Computed values

* amorphous SiCN:H with a hydrogen content of 39 at.% (simulation cell Si36N22C28H54), reaction Si-H + HCl → Si-Cl + H2 of one molecule with one Si-H bond, at one 1.49 Å bond picked as typical, with the attacked Si bonded to 2 H and 2 C, and the leaving H to 1 Si: r2SCAN+rVV10 (remark: not checked against measurements; the glass is a bond-switching model) energy of the molecule beside the bond before it reacts (relative to the free gas and the empty glass) -0.61 eV
* organosilicate glass (SiCOH) with CH3/Si = 2/3 (Si27C18O45H54 model), reaction Si-O + H2 → Si-H + H-O of one molecule with one Si-O bond, at one 1.64 Å bond picked as typical, with the attacked Si bonded to 3 O and 1 C, and the leaving O to 2 Si at an angle of 138° to the bond: r2SCAN on r2SCAN+rVV10 geometries (remark: not checked against measurements; the glass is a bond-switching model) energy of the molecule beside the bond before it reacts (relative to the free gas and the empty glass) 0.01 eV
* amorphous phase of SiO2, reaction Si-O + H2 → Si-H + H-O of one molecule with one Si-O bond, at one 1.62 Å bond picked as typical, with the attacked Si bonded to 4 O, and the leaving O to 2 Si at an angle of 139° to the bond: r2SCAN+rVV10 (remark: not checked against measurements; a learned potential made the glass) energy of the molecule beside the bond before it reacts (relative to the free gas and the empty glass) -0.05 eV